{"formula": "YSc2GaN4", "sg": "I4/mmm", "xc": "MACE-MPA-0 (machine-learned potential)", "bulk modulus [GPa]": 176}